Calculated properties

crystal, symmetry, system, theory, remark, result
"hydroxylated monoclinic ZrO2(-111), with 4.5 bridging OH per nm²", -, "reaction O-H* + Ru(EtCp)2 → O-Ru(EtCp)* + EtCpH (Ru(EtCp)2 = bis(ethylcyclopentadienyl)ruthenium) at a full inhibitor layer of butanal (bound by butanal + H* → C4H9O*; 3.0 per nm²), less one molecule per cell,, 1.33 nm² cell, gas at 10 Pa", transition-state theory on optB88-vdW//r²SCAN+rVV10, not checked against measurements; an unconfirmed saddle; with estimated vibrations, Arrhenius activation energy of the reaction from the adsorbed state (250 °C) 2.22 eV; log10 of the rate constant of the reaction from the adsorbed state in s⁻¹ (250 °C) -8.9; log10 of the reaction probability per collision (250 °C) -15.4
gas-phase dissociative electron attachment e⁻ + SeMe2 → SeMe + CH3⁻, -, -, CCSD(T)//ωB97X-D3(BJ), not checked against measurements, thermochemical threshold energy at 0 K 2.56 eV
polar orthorhombic HfO2 (space group 29) with cation-site Pb at 6.25% and compensating O vacancies on 3.12% of the O sublattice, -, "no applied stress, random alloy modelled by one Hf30Pb2O62 SQS, single-domain, axis convention: 1 the longest axis, 3 parallel to P on the fluorite-referenced branch", HSE06, not checked against measurements, elastic constant C44 91 GPa; elastic constant C55 79 GPa; elastic constant C66 110 GPa
non-crystalline In–Ga–Zn oxide with [In]:[Ga]:[Zn] = 10:1:1, -, "In atom (bonded to 5 O at 2.10 to 2.23 Å), defect-free, melt-quenched sample 4", r2SCAN, "such values missed their lab check, which had only other elements; a learned potential made the glass", quadrupole coupling C_Q of ¹¹⁵In -152 MHz; field-gradient asymmetry η 0.61
LuPtP, P-6m2, relaxed using the r2SCAN functional, PBEsol + Boltzmann transport with a constant mean free path, not checked against measurements; the lattice has imaginary phonons at 295 K in one or more functionals, "transverse orbital magnetoresistance Δρ/ρ (averaged over three axes, with field times mean free path at 100 T nm) 0.24 %; transverse orbital magnetoresistance Δρ/ρ (averaged over three axes, with field times mean free path at 1000 T nm) 12 %; longitudinal orbital magnetoresistance Δρ/ρ (averaged over three axes, with field times mean free path at 100 T nm) 0.034 %; longitudinal orbital magnetoresistance Δρ/ρ (averaged over three axes, with field times mean free path at 1000 T nm) 2.0 %"
aqueous cleavage of the Ga-O bond of [Ga(OH)3-OSi(OH)3]⁻ (a cluster model of a silicate of Ga) by acid hydrolysis with H3O⁺, -, "with 3 extra water molecules treated explicitly, 1 mol L⁻¹ etchant, via hydrolysis", ωB97M-V/SMD//B3LYP-D4, "this method missed its lab check; includes the metal's uptake of water; the metal may hold too few waters; forms with a further bridge, which can be much lower, were left out", electronic energy of the reactant complex relative to the separated reactants -105.4 kJ/mol; electronic energy of the transition state relative to the separated reactants (Ga-O breaks) -67.4 kJ/mol; electronic energy of the product complex relative to the separated reactants -85.4 kJ/mol
MgAlSi, Pnma, "r2SCAN structure, axes b < a < c", PBEsol, -, "product ρλ of resistivity and mean free path (constant mean free path, along a) 31.3 ×10⁻¹⁶ Ω m²; product ρλ of resistivity and mean free path (constant mean free path, along b) 9.83 ×10⁻¹⁶ Ω m²; product ρλ of resistivity and mean free path (constant mean free path, along c) 12.4 ×10⁻¹⁶ Ω m²; product ρλ of resistivity and mean free path (constant mean free path, from the conductivity's mean over directions) 14.0 ×10⁻¹⁶ Ω m²"
"hydroxylated β-Ga2O3(010) (terminal OH: 5.8 nm⁻², bridging OH: 5.8 nm⁻²) after 8.7 OH → F substitutions per nm²", -, "removal of one surface atom as GaF3(g), surface area of 1.37 nm² per cell", HSE06//r²SCAN+rVV10, "not checked against measurements; a rebuilt layer, which a real surface needn't reach; an upper bound", "removal energy (at the easiest site found, with any ligands taken from the surface) 4.23 eV"